InGaS₂ (space group P6̄m2), neutral gallium vacancy, 32-atom cell by LDA (remark: doubtful) -> net spin magnetic moment per cell 0.492 μ_B, maximum site-projected spin moment 0.066 μ_B
IrPtGeSi(010) slab (space group Pmn2₁), 11.0 Å film by optB86b-vdW -> work function Φ 4.94 eV
SnBiSbTe4 (space group R3m), sheet, 1 layer by r2SCAN+rVV10 -> computed smallest direct gap 0.945 eV
NaPdPb (space group Fmmm) by GGA-PBE -> density of states N(E) averaged over approximately E_F ± 0.4 eV 0.380 states/eV per atom
InBi(001) slab (space group P4/nmm), 4.9 Å film by PET-OMAD-S (machine-learned potential) -> surface energy γ 0.25 J/m2
zinc-blende TiC (space group F4̄3m), nitrogen incorporated on the carbon sublattice, 12.5% N by GGA-PBEsol -> lattice parameter along the a axis 4.663 angstrom, average bond length at the dopant site (4 nearest neighbors) 2.003 angstrom, per-atom volume change ΔV/V_0 -1.345 %
Cu₃BrI₂(100) slab (space group Imm2), 4.2 Å film by HSE -> computed bandgap energy 3.22 eV
RbNa₂BO₃ (space group Pmmn), hydrogen incorporated on the oxygen sublattice (5-fold site), 16.7% H by r²SCAN (remark: doubtful) -> net spin magnetic moment per cell 0.100 μ_B, maximum site-projected spin moment 0.003 μ_B
half-Heusler TaRuSb, tungsten incorporated on the tantalum sublattice, 1 in 8 by SevenNet-l3i5 (machine-learned potential) -> substitutional energy 1.81 eV
zinc-blende SiGe(110) slab, 7.8 Å film, hydrogen-capped by PBE0@PBE -> computed smallest direct gap 2.494 eV
MgCdTe₂(110) slab (space group I4̄2d), 4.6 Å film by GGA-PBEsol -> ⟨d_NN⟩ 2.730 angstrom, slab thickness between the outermost nuclei 2.809 angstrom, shortest interatomic contact 2.721 angstrom
ZrWN2 (space group P-6m2), (11-20) surface, 5.5 Å film by GGA-PBE (remark: doubtful: it includes the strain energy of another functional's geometry) -> surface energy γ 0.83 J/m2
In₅Al₃N₈ (space group P3m1), lead incorporated on the indium sublattice (site 1 of 5), 1 in 15 by GGA-PBE -> lattice parameter along the a axis 3.405 angstrom, length of lattice vector c 22.48 angstrom, average bond length at the dopant site (4 nearest neighbors) 2.241 angstrom, per-atom volume change ΔV/V_0 0.993 %
NbV (space group Pm3̄m) by GGA-PBEsol (remark: doubtful: the cell and its end members may not have kept one structure) -> ΔH_mix from the Im3̄m end members V and Nb 57.58 meV/atom
Hf₂GeSi₃(100) slab (space group C2), 4.4 Å film by r²SCAN -> computed bandgap energy 0.00 eV
Ni₆InAs (space group P4/mmm), mercury incorporated on the indium sublattice, 1 in 4 by LDA (remark: doubtful) -> density of states N(E) averaged over approximately E_F ± 0.4 eV 0.739 states/eV per atom
TaMoS₄, iron incorporated on the molybdenum sublattice in a sheet, 25% Fe by GGA-PBE (remark: doubtful) -> work function Φ 5.77 eV
LiCuGa₂S₄ (space group I4̄2m), neutral copper-on-lithium antisite defect, 32-atom cell, from the pure elements by PET-OMat-S (machine-learned potential) -> E_form 1.79 eV
FeCoNi (space group P3m1) by GGA-PBEsol -> lattice parameter along the a axis 2.456 angstrom, length of lattice vector c 6.094 angstrom
ScGaAl2P4 (space group P4/mmm) by LDA -> density of states N(E) averaged over approximately E_F ± 0.2 eV 0.291 states/eV per atom
2H-WSSe, sheet, 3 layers by HSE06@PBE (remark: doubtful) -> conduction band minimum below the vacuum level 5.00 eV
TiSi₂, (001) film, about 8 Å thick, with Hf for the outermost Ti by GGA-PBEsol -> work function Φ 3.65 eV
L1₁-ordered PtCu(112̄0) slab, 8.2 Å film by LDA (remark: doubtful: the k-mesh, or the interpolation on it, may be too coarse) -> density of states N(E) averaged over approximately E_F ± 0.2 eV 0.827 states/eV per atom
In₄AlSb₅ (space group Cm) by GGA-PBEsol -> Hill-averaged shear modulus G_H 21.93 GPa, VRH Young's modulus 56.48 GPa, Hill-averaged Poisson ratio 0.288, empirically predicted hardness H_V 3.311 GPa, polycrystalline longitudinal elastic wave velocity v_l 3.679 km s⁻¹, shear sound speed (polycrystalline) 2.008 km s⁻¹